First-principles data

tetragonal P4mm PbTiO3(001) slab between two VN(001) contacts held at the same potential, 16 cation planes thick, ending in TiO2 below and PbO above, rock-salt VN strained to fit the film, abrupt single-domain model, polarized toward the top interface by r²SCAN+rVV10 (remark: not checked against measurements; the electrode is strained by up to 5.3%) -> out-of-plane strain in the film's middle (relative to the bulk at the same in-plane lattice) -0.1 %